Calculated properties

Within r2SCAN+U+rVV10, Au1 Br4 Mn1 (space group P-1) is found to have a mean Bader charge on manganese atoms of 1.34 e, a mean Bader charge on gold atoms of 0.46 e and a mean Bader charge on bromine atoms of -0.45 e.

A vanadium-on-Mg substitution in α-MgSO<sub>4</sub> was studied in r2SCAN with HSE06 band edges, where its transition level ε(2+/+) measured from the VBM equals 1.08 eV, its transition level ε(2+/+) measured down from the CBM equals 6.71 eV, its transition level ε(+/0) measured from the VBM equals 3.28 eV and its donor ionization energy (+/0) equals 4.51 eV.

Within r2SCAN+rVV10, K2 Np1 Se6 Sm2 (space group C2/m) (remark: 4f levels left out) is found to have a ΔE<sub>f</sub> with SOC of -1.907 eV/atom.

Interstitial O in La3AgO6 (space group P2/m) (in equilibrium with the phases into which the crystal would decompose) was studied in r2SCAN with HSE06 band edges, where its formation energy E<sub>f</sub> of the defect with charge +2 for a Fermi level at the top of the valence band equals -0.23 eV and its formation energy E<sub>f</sub> of the defect with charge +1 for a Fermi level at the top of the valence band equals 0.62 eV.

Within r2SCAN, the Mössbauer signal from 197Au nuclei in Al2 Au2 Ca1 Mg1 (space group P-3m1) is found to have a quadrupole splitting (QS) at the Au site of 1.92 mm/s, an electric field gradient V<sub>zz</sub> at Au of 18.1 ×10²¹ V/m² and an Au quadrupolar asymmetry parameter η<sub>Q</sub> of 0.00.

Within r2SCAN, Ir1 O8 Sc2 Y1 (space group Cmmm) is found to have an electric field gradient V<sub>zz</sub> at Ir of -14.0 ×10²¹ V/m², an Ir quadrupolar asymmetry parameter η<sub>Q</sub> of 0.07, an absolute value of the nuclear quadrupole coupling constant of iridium of 276 MHz and a highest Ir NQR frequency of 138 MHz.

Ba2 Bi1 O6 Pt1 (space group Fm-3m) was studied in r2SCAN, where its T<sub>C</sub> equals 62 K, its quadratic spin-wave dispersion coefficient equals 361 meV Å² and its exchange stiffness constant equals 0.51 pJ/m.

Al1 Cu1 Pd14 (space group Amm2) was studied in r2SCAN with spin–orbit coupling, where its MAE/V equals 0.18 MJ/m³.

The Al<sub>i</sub> defect in chalcopyrite Ga<sub>0.5</sub>Al<sub>0.5</sub>P was studied in r2SCAN with HSE06 band edges, where its transition level ε(3+/+) measured from the VBM equals 0.72 eV and its transition level ε(3+/+) measured down from the CBM equals 1.57 eV.

A neutral B vacancy in Ba3SbBO3 (space group P63/mmc) (B-rich) was studied in r2SCAN+rVV10 (remark: ends as another defect, in which one Sb atom has left its own site and ends 1.3 Å from the empty one), where its defect formation energy equals 8.1 eV.

Fe<sub>5</sub>Si<sub>3</sub>/Si (111), with interfacial P was studied in r2SCAN, where its interface energy E<sub>int</sub> equals 1.19 J/m².

The Cr<sub>Cu</sub> defect in Cu3 O1 P1 Se3 (space group Cm) (4b site (0.17, 0.28, 0.59)) was studied in DD-RSH-CAM, where its transition level ε(+/0) measured from the VBM equals 1.12 eV and its donor ionization energy (+/0) equals 0.60 eV.

C33H20 (space group I-4) was studied in r2SCAN+rVV10, where its mean Bader charge on carbon atoms equals -0.04 e and its mean Bader charge on hydrogen atoms equals 0.07 e.

Au2 Mn1 Pd1 (space group P4/mmm) was studied in r2SCAN with spin–orbit coupling, where its orbital magnetic moment of manganese with spins along c equals 0.007 μ_B, its orbital moment of Mn for a-axis magnetisation equals 0.009 μ_B and its orbital moment of Pd for a-axis magnetisation equals 0.002 μ_B.

Within HSE06 with spin–orbit coupling, CaZnGe (space group P-6m2) is found to have an intrinsic Seebeck coefficient along the a axis at 300 K of -8 μV/K and an intrinsic Seebeck coefficient along the a axis at 900 K of 6 μV/K.

Cr1 Mn5 Ti4 (space group P4/mmm) was studied in r2SCAN with spin–orbit coupling, where its orbital magnetic moment of chromium with spins along c equals -0.015 μ_B and its orbital moment of Cr for a-axis magnetisation equals -0.016 μ_B.

Within HSE06, hole carriers in Ga7 Te10 (space group R32) is found to have a Seebeck coefficient at 300 K and a carrier concentration of 1e+21 cm⁻³ of 4 μV/K.

Fe<sub>61</sub>Co<sub>16</sub>Si<sub>11</sub>B<sub>12</sub> glass was studied in r2SCAN (remark: a learned potential made the glass), where its Young's modulus of elasticity equals 146.025 GPa.

Au1 Cr1 Ni6 (space group P4/mmm) was studied in r2SCAN, where its electric field gradient V<sub>zz</sub> at Au equals -1.98 ×10²¹ V/m² and its Au quadrupolar asymmetry parameter η<sub>Q</sub> equals 0.00.

The 193Ir Mössbauer spectrum of YIrF6 (space group R-3) was studied in r2SCAN, where its quadrupole splitting (QS) at the Ir site equals 0.22 mm/s, its electric field gradient V<sub>zz</sub> at Ir equals 1.42 ×10²¹ V/m² and its Ir quadrupolar asymmetry parameter η<sub>Q</sub> equals 0.00.

Ir2 Mg1 Sc1 (space group P4/mmm) was studied in r2SCAN, where its electric field gradient V<sub>zz</sub> at Ir equals -10.8 ×10²¹ V/m², its Ir quadrupolar asymmetry parameter η<sub>Q</sub> equals 0.43, its absolute value of the nuclear quadrupole coupling constant of iridium equals 214 MHz and its highest Ir NQR frequency equals 110 MHz.

Within r2SCAN shifted to the HSE06 gap, As1 Mg1 O6 Rh1 (space group P-31c) is found to have a long-wavelength index of refraction of 3.73, a high-frequency dielectric constant ε<sub>∞</sub> of 14.5, an index of refraction at 589 nm of 1.61, a long-wavelength birefringence of 1.604, an optical birefringence at 589 nm of 1.369 and a photon energy hν at the 1 per micron onset of direct absorption of 1.07 eV.

Within r2SCAN, HfZr on amorphous SiO2 (remark: a learned potential made the glass; the effective work function missed its lab check) is found to have a rigid work of separation of 2.225 J/m².

The 197Au Mössbauer spectrum of Pd2Ag3Au (space group Cmmm) was studied in r2SCAN, where its quadrupole splitting (QS) at the Au site equals 0.95 mm/s, its electric field gradient V<sub>zz</sub> at Au equals 8.98 ×10²¹ V/m² and its Au quadrupolar asymmetry parameter η<sub>Q</sub> equals 0.02.